Simulation summary

Task: estimate the DD-RSH-CAM with spin-orbit coupling result for cubic aluminium antimonide.
Answer: calculated excess of the least direct gap over the band gap by DD-RSH-CAM 0.63 eV

Q: What does DD-RSH-CAM with spin-orbit coupling give for RbSbSe2 (P-1)?
A: The calculated excess of the least direct gap over the band gap by DD-RSH-CAM is 0.10 eV.